Calculated properties

r2SCAN+rVV10 gives a lone Sb adatom on TiN(111) with F filling all the sites that the next N layer would occupy (unreacted with the surface) (remark: this method missed its lab check; rests on an intact structure that is metastable against reacting with the surface; an idealized termination) an energy gain on adsorption of an isolated atom, E(slab) + E(free atom) − E(adatom/slab) of 0.15 eV.